Computed values

According to DFT-PBE, an ultrathin sheet of Bi1 Sb1 Sc2 Se2 Te4 has an energy of mixing from BiSb3Se2Te4 and BiSc3Se2Te4 as such sheets of 4.861 meV/atom.